PBEsol on r2SCAN geometries predicts that one impact of a neutral 50 eV Ar atom on initially bare Cu(111), after adding 9.1 Cl per nm² (incident along the normal, aimed at a point 0.1 Å from the middle of the widest gap between the top atoms, on a line that passes 0.09 Å from Cu 0.5 Å below the top and 1.39 Å from Cu 2.5 Å below the top, slab at 0 K, at the moment of the greatest force on the projectile) (remark: not checked against measurements; the pseudopotentials make the closest collision's repulsion too high; one trajectory, not a mean) has a potential energy (relative to the slab at rest and the projectile far away) of 31.44 eV.

transition-state theory on r2SCAN+rVV10 gives the reaction AlEt3 → AlEt2* + Et* (AlEt3 = triethylaluminium) at a full inhibitor layer of aniline (bound by aniline → C6H6N* + ½ H2; 2.6 per nm²), less one molecule per cell, on clean (110) facet of Mo (1.54 nm² surface unit cell, gas-phase pressure of 10 Pa) (remark: not checked against measurements; an unconfirmed saddle; the product can fall back, so it assumes a further step that takes 1 s; with estimated vibrations) a log10 of the net rate per site in s⁻¹, ignoring competing reactions (150 °C) of -0.5, a log10 of the net rate per site in s⁻¹, ignoring competing reactions (250 °C) of -0.3 and a log10 of the net rate per site in s⁻¹, ignoring competing reactions (350 °C) of -0.1.

r2SCAN+rVV10 predicts that a Zn atom (in HOZn; bonded to O, and to 2 O of the surface) of the adsorbed product of the step O-ZnEt* + H2O → O-Zn(OH)* + C2H6 (earlier: ZnEt2 binds at O-H and loses Et as C2H6) on hydroxyl-terminated wurtzite ZnO(0001) with bridging OH at a surface density of 5.6 nm⁻² (θ = 0.92 nm⁻²) (remark: the slab has an unscreened polarization field; the product may have lower forms) has a bond length Zn-O of 1.95 Å, a shortest bond length Zn-O (to the surface) of 1.85 Å, a longest bond length Zn-O (to the surface) of 1.92 Å and a height above the adsorbate-free surface's top heavy atom of 0.8 Å.

r²SCAN gives an O atom (bonded to 1 Ga and 2 Zn; 3.43 Å from the defect) at an O vacancy (charge +2; the missing O was bonded to 3 Ga; nearest metals Ga at 2.0 Å, Ga at 2.2 Å, Ga at 2.4 Å, Zn at 3.1 Å and Ga at 3.1 Å) in Ga-Zn-O in the amorphous phase (Ga:Zn at. ratio 2:1) (remark: such values missed their lab check; a learned potential made the glass; the sign means little, as η is near 1) a quadrupole coupling C_Q of ¹⁷O of -3.48 MHz and a field-gradient asymmetry η of 0.96.

PBE0-D3(BJ)//ωB97X-D3(BJ) gives gaseous TiMeF⁻ (doublet, anion of: fluoro(methyl)titanium) an electronic energy of the quartet relative to the doublet of 0.13 eV.

r2SCAN+rVV10//rev-vdW-DF2 gives the reaction chain-C6* → 2 CCC* on Si-terminated PtSi(011) (axes b < a < c) (chain-C6: a chain of bare carbon atoms) (remark: not checked against measurements; the surface itself rearranges) a reaction energy (each species adsorbed separately) of 1.16 eV.

r²SCAN predicts that B4 Al$_{0.75}$Sc$_{0.25}$N with 2.08% cation deficiency and 2.08% nitrogen deficiency in the form of charge-compensating vacancies (0 GPa, Al$_{35}$Sc$_{12}$N$_{47}$ quasirandom supercell, single configuration) (remark: the same calculation in r2SCAN+rVV10 missed its lab check) has an optical permittivity perpendicular to c of 4.80 and an optical permittivity along c of 5.07.

ωB97M-V/SMD//B3LYP-D4 predicts that the aqueous cleavage of the Ge-H bond of GeH(SiH3)(OH)-H (a cluster model of SiGe) by HF2⁻ (3 further explicit waters, etchant at 1 mol/L, associative path) (remark: this method missed its lab check) has a Gibbs energy of the reactant complex relative to the separated reactants (25 °C) of 21.4 kJ/mol, a Gibbs energy of the first transition state relative to the separated reactants (Ge-F forms and 2 H transfers, 25 °C) of 46.7 kJ/mol, a Gibbs energy of the intermediate relative to the separated reactants (adduct, 25 °C) of 33.3 kJ/mol, a Gibbs energy of the second transition state relative to the separated reactants (Ge-H breaks and H transfer, 25 °C) of 115.3 kJ/mol and a Gibbs energy of the product complex relative to the separated reactants (25 °C) of -10.9 kJ/mol.

r²SCAN gives an O atom (bonded to 2 Ga and 1 Zn; 3.49 Å from the defect) at interstitial H (charge +1; as a hydroxyl; nearest metals In at 2.3 Å, Zn at 2.4 Å, Zn at 2.4 Å, Ga at 2.7 Å and In at 2.8 Å) in InGaZnO$_{4}$ (amorphous, quench rate = 3 K/ps) (remark: such values missed their lab check; a learned potential made the glass; includes a lasting rearrangement of the glass) a quadrupole coupling C_Q of ¹⁷O of 4.64 MHz and a field-gradient asymmetry η of 0.89.

optB88-vdW//r2SCAN+rVV10 gives the reaction [CH3S]* + MoCl5 → Cl* + [CH3S]MoCl4 at a full inhibitor layer of methanethiol (bound by MeSH + OH* → CH3S* + H2O; 4.5 per nm²) on amorphous Al$_{2}$O$_{3}$ surface bearing 7.2 OH groups per nm² (simulation cell cross-section 1.11 nm²) (remark: not checked against measurements; from a constrained structure, not a true saddle; one patch of a glass that a learned potential made; the products lie above the transition state; the slab has a lower form) a transition-state energy (relative to the separated reactants) of -1.38 eV.

transition-state theory on HSE06-D3(BJ)//r2SCAN+rVV10 predicts that the reaction O-H* + Ru(dmbd)(CO)3 → O-Ru(CO)3(dmbd·H)* (Ru(dmbd)(CO)3 = tricarbonyl(2,3-dimethylbutadiene)ruthenium) at a full inhibitor layer of trimethoxy(propyl)silane (bound by Si(nPr)(OMe)3 + H* → SiC5H13O2* + CH4O; 2.8 per nm²) on amorphous SiO2 with 4.1 OH per nm² (1.45 nm² cell, gas at 10 Pa) (remark: not checked against measurements; from a constrained structure, not a true saddle; one patch of a glass that a learned potential made; the slab has a lower form; with estimated vibrations) has a log10 of the rate constant of the reaction from the adsorbed state in s⁻¹ (250 °C) of -42.9.

rev-vdW-DF2//r2SCAN+rVV10 gives SiF$_{2}$ on the bare p(2×2)-reconstructed Si(100) surface with buckled dimers (adsorbed as the whole molecule, 0.85 per square nanometre) (remark: the same calculation in r2SCAN+rVV10 missed its lab check) an adsorption energy (negative if bound) of -2.02 eV.